Computed values

Within hybrid DFT (HSE06), Cl on N's site beside a vacancy of N in free-standing monolayer h-BN (remark: not checked against measurements) is found to have a formation energy when neutral (from Cl2 gas and N2 gas) of 10.59 eV. Within HSE06+D3(BJ)//r2SCAN+rVV10, a 6-atom Zn nanocluster on the CH$_3$-capped Si(111) surface, one CH$_3$ per top Si atom (best structure from the search, no reaction with the substrate) (remark: the same calculation in r2SCAN+rVV10 missed its lab check; may include a change of the surface itself; a larger cell may hold a lower, longer shape) is found to have an energy gain per atom on clustering of isolated adatoms (positive if clustering is favourable) of 0.15 eV, a mean adsorption energy per atom relative to free atoms (positive = exothermic) of 0.35 eV and a splitting energy into 4-atom + 2-atom adsorbed clusters of 0.27 eV.